ZrZnBi in I4/mmm by r²SCAN -> average DOS within approximately ±0.2 eV of the Fermi level 0.479 states/eV per atom
PtNi3 in R-3m, +1.5% shear strain between [1-100] and [0001] by r²SCAN -> average DOS within approximately ±0.2 eV of the Fermi level 0.918 states/eV per atom, Fermi velocity averaged over the Fermi surface 3.723 10⁵ m/s, spin polarization near the Fermi level -66.02 %, largest atomic spin magnetic moment 0.898 μB, total energy per atom referenced to zero strain 0.800 meV/atom, τ_shear 1.406 GPa